Sr$_{4}$TeSeH$_{4}$ in P2/m, no. 10
functional: PBEsol
remark: doubtful: it relaxed to a cell whose proportions differ from the given one's by over 8%
hole effective mass (harmonic mean over directions): 0.767 mₑ
mixing enthalpy with respect to I4/mmm Sr$_{2}$TeH$_{2}$ and I4/mmm Sr$_{2}$SeH$_{2}$: 10.60 meV/atom

W$_{2}$SnS$_{4}$Se$_{2}$ in Cm, no. 8
functional: LDA
remark: doubtful
hole effective mass (harmonic mean over directions): 0.776 mₑ

H$_{3}$CdSI$_{3}$ in P1, no. 1, sheet, 4 layers thick
functional: GAM
hole effective mass (harmonic mean over directions): 1.496 mₑ

Cs$_{2}$AgAuF$_{6}$ in I4/mmm, no. 139
functional: r2SCAN
hole effective mass (harmonic mean over directions): 1.065 mₑ

digallium pentatelluride (Ga$_{2}$Te$_{5}$) in C2/m, no. 12
functional: rev-vdW-DF2
hole effective mass (harmonic mean over directions): 0.253 mₑ
arithmetic mean of the Voigt and Reuss shear moduli: 14.12 GPa
aggregate Young's modulus Y (VRH): 34.79 GPa
Hill-averaged Poisson ratio: 0.232

SiGeSb$_{2}$Se$_{6}$ in R3, no. 146
functional: TASK
hole effective mass (harmonic mean over directions): 0.639 mₑ

CdPSe2S in C2/m, sheet, 1 layer
functional: r²SCAN+D3(BJ)
hole effective mass (harmonic mean over directions): 0.552 mₑ

Ga$_{3}$Al$_{2}$As$_{2}$P$_{3}$ in F222, no. 22
functional: PBEsol
hole effective mass (harmonic mean over directions): 0.226 mₑ

KTlCdSnTe$_{4}$ in I222, no. 23
functional: PBEsol
hole effective mass (harmonic mean over directions): 0.599 mₑ
arithmetic mean of the Voigt and Reuss shear moduli: 13.53 GPa
aggregate Young's modulus Y (VRH): 33.85 GPa
Hill-averaged Poisson ratio: 0.251
polycrystalline longitudinal sound velocity: 2.521 km s⁻¹

BiSe2 in C2/m
functional: r²SCAN+D3(BJ)
hole effective mass (harmonic mean over directions): 0.245 mₑ

HfTeSe$_{4}$ in P2/m, no. 10
functional: HSE06+D3(BJ)
remark: doubtful
hole effective mass (harmonic mean over directions): 0.162 mₑ

1T-hafnium diselenide, sheet, 2 layers thick
functional: LDA
hole effective mass (harmonic mean over directions): 0.158 mₑ